First-principles data

Sr3Mn2FeO9 [P3m1], neutral Mn-on-Sr antisite (site 3 of 3), 45-atom cell | HSE06 hybrid DFT | average DOS within approximately ±0.4 eV of the Fermi level 0.109 states/eV per atom | spin polarization near the Fermi level 83.30 % | net spin magnetization integrated over the cell 17 μB | maximum atom-resolved spin moment 3.910 μB
Co3 Ta2 [Fdd2] | r2SCAN meta-GGA | average DOS within approximately ±0.4 eV of the Fermi level 0.830 states/eV per atom